r2SCAN+rVV10 shifted to the HSE06 gap run on thallium silver calcium chloride TlAg2CaCl8 (P2/m) finished: calculated optical absorption onset relative to Eg = 0.00 eV, direct optical absorption onset E_onset at 10 μm⁻¹ = 0.58 eV, direct-transition absorption coefficient α(589 nm) = 13 per μm
r2SCAN shifted to the HSE06 gap run on magnesium molybdenum nitride Mg3MoN3 (Cmcm) finished: calculated optical absorption onset relative to Eg = 0.15 eV, direct optical absorption onset E_onset at 10 μm⁻¹ = 0.61 eV, direct-transition absorption coefficient α(589 nm) = 38 per μm, photovoltaic efficiency limit of a 0.5 μm film from direct optical transitions = 11.1 %
r2SCAN shifted to the HSE06 gap run on intermetallic Cs2RbIn9 (I-4m2) finished: calculated optical absorption onset relative to Eg = 0.15 eV, direct optical absorption onset E_onset at 10 μm⁻¹ = 0.61 eV, direct-transition absorption coefficient α(589 nm) = 91 per μm, photovoltaic efficiency limit of a 0.5 μm film from direct optical transitions = 3.2 %
r2SCAN+rVV10 shifted to the HSE06 gap run on ordered AgI0.5Br0.5 (I-42d) finished: calculated optical absorption onset relative to Eg = 0.02 eV, direct optical absorption onset E_onset at 10 μm⁻¹ = 3.96 eV, direct-transition absorption coefficient α(589 nm) = 0.00 per μm, photovoltaic efficiency limit of a 0.5 μm film from direct optical transitions = 13.3 %
r2SCAN+rVV10 shifted to the HSE06 gap run on AgGaGeSe4 (I-4) finished: calculated optical absorption onset relative to Eg = 0.04 eV, direct optical absorption onset E_onset at 10 μm⁻¹ = 2.81 eV, direct-transition absorption coefficient α(589 nm) = 0.00 per μm, photovoltaic efficiency limit of a 0.5 μm film from direct optical transitions = 16.9 %
r2SCAN shifted to the HSE06 gap run on Ca4GeN4 (P21/c) finished: calculated optical absorption onset relative to Eg = 0.09 eV, direct optical absorption onset E_onset at 10 μm⁻¹ = 3.40 eV, direct-transition absorption coefficient α(589 nm) = 0.00 per μm, photovoltaic efficiency limit of a 0.5 μm film from direct optical transitions = 11.0 %
r2SCAN shifted to the HSE06 gap run on radium europium zirconium oxide RaEuZr2O6 (P4/mmm) finished: calculated optical absorption onset relative to Eg = 0.03 eV, direct optical absorption onset E_onset at 10 μm⁻¹ = 6.22 eV, direct-transition absorption coefficient α(589 nm) = 0.00 per μm, photovoltaic efficiency limit of a 0.5 μm film from direct optical transitions = 14.8 %
r2SCAN+U shifted to the HSE06 gap run on V2(PO4)3 (P-1) finished: calculated optical absorption onset relative to Eg = 0.02 eV, direct optical absorption onset E_onset at 10 μm⁻¹ = 2.39 eV, direct-transition absorption coefficient α(589 nm) = 3.9 per μm, photovoltaic efficiency limit of a 0.5 μm film from direct optical transitions = 19.9 %
r2SCAN shifted to the HSE06 gap run on CaBeSbH (P3m1) finished: calculated optical absorption onset relative to Eg = 0.64 eV, direct optical absorption onset E_onset at 10 μm⁻¹ = 2.96 eV, direct-transition absorption coefficient α(589 nm) = 0.00 per μm, photovoltaic efficiency limit of a 0.5 μm film from direct optical transitions = 8.5 %
r2SCAN shifted to the HSE06 gap run on K4ReO5 (I4) finished: calculated optical absorption onset relative to Eg = 0.04 eV, direct optical absorption onset E_onset at 10 μm⁻¹ = 2.19 eV, direct-transition absorption coefficient α(589 nm) = 0.00 per μm, photovoltaic efficiency limit of a 0.5 μm film from direct optical transitions = 10.2 %
r2SCAN shifted to the HSE06 gap run on CsRuTeO6 (Imma) finished: calculated optical absorption onset relative to Eg = 0.16 eV, direct optical absorption onset E_onset at 10 μm⁻¹ = 2.45 eV, direct-transition absorption coefficient α(589 nm) = 0.00 per μm, photovoltaic efficiency limit of a 0.5 μm film from direct optical transitions = 16.2 %
r2SCAN shifted to the HSE06 gap run on lithium plutonium chloride Li3Pu2Cl8 (P-1) finished: calculated optical absorption onset relative to Eg = 0.00 eV, direct optical absorption onset E_onset at 10 μm⁻¹ = 0.43 eV, direct-transition absorption coefficient α(589 nm) = 0.091 per μm, photovoltaic efficiency limit of a 0.5 μm film from direct optical transitions = 4.0 %
r2SCAN shifted to the HSE06 gap run on Sn2P2S6 (P21/c) finished: calculated optical absorption onset relative to Eg = 0.31 eV, direct optical absorption onset E_onset at 10 μm⁻¹ = 2.96 eV, direct-transition absorption coefficient α(589 nm) = 0.00 per μm, photovoltaic efficiency limit of a 0.5 μm film from direct optical transitions = 7.5 %
r2SCAN shifted to the HSE06 gap run on YCuTeS (P21/c) finished: calculated optical absorption onset relative to Eg = 0.01 eV, direct optical absorption onset E_onset at 10 μm⁻¹ = 2.26 eV, direct-transition absorption coefficient α(589 nm) = 6.4 per μm, photovoltaic efficiency limit of a 0.5 μm film from direct optical transitions = 32.2 %
r2SCAN+U shifted to the HSE06 gap run on CrP2O7 (P21) finished: calculated optical absorption onset relative to Eg = 0.00 eV, direct optical absorption onset E_onset at 10 μm⁻¹ = 2.17 eV, direct-transition absorption coefficient α(589 nm) = 2.5 per μm, photovoltaic efficiency limit of a 0.5 μm film from direct optical transitions = 20.8 %
r2SCAN shifted to the HSE06 gap + spin-orbit coupling run on calcium tin telluride CaSn4Te5 (Immm) finished: calculated optical absorption onset relative to Eg = 0.25 eV, direct optical absorption onset E_onset at 10 μm⁻¹ = 1.06 eV, direct-transition absorption coefficient α(589 nm) = 95 per μm, photovoltaic efficiency limit of a 0.5 μm film from direct optical transitions = 9.4 %
r2SCAN shifted to the HSE06 gap + spin-orbit coupling run on rubidium thallium iodide RbTl2I3 (I4/mmm) finished: calculated optical absorption onset relative to Eg = 0.00 eV, direct optical absorption onset E_onset at 10 μm⁻¹ = 3.19 eV, direct-transition absorption coefficient α(589 nm) = 0.00 per μm, photovoltaic efficiency limit of a 0.5 μm film from direct optical transitions = 8.1 %
r2SCAN+U+rVV10 shifted to the HSE06 gap run on lithium titanium iodide LiTiI4 (P2/m) finished: calculated optical absorption onset relative to Eg = 0.15 eV, direct optical absorption onset E_onset at 10 μm⁻¹ = 2.76 eV, direct-transition absorption coefficient α(589 nm) = 0.00 per μm, photovoltaic efficiency limit of a 0.5 μm film from direct optical transitions = 11.1 %
r2SCAN+rVV10 shifted to the HSE06 gap run on Se2IBr (C2/c) finished: calculated optical absorption onset relative to Eg = 0.05 eV, direct optical absorption onset E_onset at 10 μm⁻¹ = 1.36 eV, photovoltaic efficiency limit of a 0.5 μm film from direct optical transitions = 31.2 %
r2SCAN shifted to the HSE06 gap run on Sr3P2S8 (P-3m1) finished: calculated optical absorption onset relative to Eg = 0.96 eV, direct optical absorption onset E_onset at 10 μm⁻¹ = 4.40 eV, direct-transition absorption coefficient α(589 nm) = 0.00 per μm, photovoltaic efficiency limit of a 0.5 μm film from direct optical transitions = 0.9 %
r2SCAN+rVV10 shifted to the HSE06 gap run on thallium copper neptunium chloride Tl2CuNpCl8 (P2/m) finished: calculated optical absorption onset relative to Eg = 0.10 eV, direct optical absorption onset E_onset at 10 μm⁻¹ = 3.16 eV, direct-transition absorption coefficient α(589 nm) = 2.6 per μm, photovoltaic efficiency limit of a 0.5 μm film from direct optical transitions = 23.9 %
r2SCAN shifted to the HSE06 gap run on calcium chromium nitride Ca3CrN4 (Pnma) finished: calculated optical absorption onset relative to Eg = 0.35 eV, direct optical absorption onset E_onset at 10 μm⁻¹ = 3.10 eV, direct-transition absorption coefficient α(589 nm) = 0.00 per μm, photovoltaic efficiency limit of a 0.5 μm film from direct optical transitions = 5.8 %
r2SCAN+rVV10 shifted to the HSE06 gap run on rubidium potassium molybdenum selenide RbKMoSe4 (P21/m) finished: calculated optical absorption onset relative to Eg = 0.13 eV, direct optical absorption onset E_onset at 10 μm⁻¹ = 2.06 eV, direct-transition absorption coefficient α(589 nm) = 14 per μm, photovoltaic efficiency limit of a 0.5 μm film from direct optical transitions = 25.1 %
r2SCAN shifted to the HSE06 gap + spin-orbit coupling run on bismuth gallium aluminum selenide BiGaAl2Se6 (C2/c) finished: calculated optical absorption onset relative to Eg = 0.01 eV, direct optical absorption onset E_onset at 10 μm⁻¹ = 2.19 eV, direct-transition absorption coefficient α(589 nm) = 6.5 per μm, photovoltaic efficiency limit of a 0.5 μm film from direct optical transitions = 22.9 %